[a mean-field microkinetic model on r2SCAN+rVV10//rev-vdW-DF2 (worse than guessing on published processes)] thermal-mode ALD Ir on Ir(111) (precursor: Ir(CH2CHCH2)3, co-reactant: N2O), doses: 10 Pa for 2 s then 100 Pa for 10 s, with 5 s purges (remark: this model missed its lab check; the precursor already loosens a ligand as it lands; the model has no sink for the precursor's carbon, so any that stays limits growth; self-limited growth, with solid C favoured): net per-cycle Ir growth at 200 °C = 1.4 atoms/nm²
[a mean-field microkinetic model on optB88-vdW//rev-vdW-DF2 (worse than guessing on published processes)] thermal IrSi ALD on IrSi(011) (Si termination, b < a < c) with IrCl(CO)3 as the precursor and SiH4 followed by H2 as co-reactants, doses: 10 Pa for 2 s then 100 Pa for 10 s then 100 Pa for 10 s, with 5 s purges (remark: this model missed its lab check; growth from the precursor alone may be false; the model has no sink for the precursor's carbon, so any that stays limits growth; some by-products' volatility is assumed; no growth of IrSi, with solid SiC favoured; that may be false, as this functional puts deposition too far uphill; not yet steady): net per-cycle Ir growth at 100 °C = 0.00 atoms/nm², net per-cycle Si growth at 100 °C = 0.00 atoms/nm²